Simulation summary

orthorhombic Cr2SiO4 (#70) by DFT (r2SCAN) → largest atomic moment 2.88 μB, magnetisation 0.00 T, lead of parallel spins over the best other order -220.4 meV per magnetic atom
orthorhombic MgRu2O5 (#63) by DFT (r2SCAN) → largest atomic moment 1.04 μB, magnetisation 0.00 T, lead of parallel spins over the best other order -16 meV per magnetic atom